First-principles data

O$_{7}$ScSi$_{2}$Y (C2), +2% biaxial strain in the (001) plane by DFT (PBE) → total energy per atom referenced to zero strain 6.279 meV atom⁻¹, mean in-plane stress σ$_{∥}$ (positive = tensile) 4.170 GPa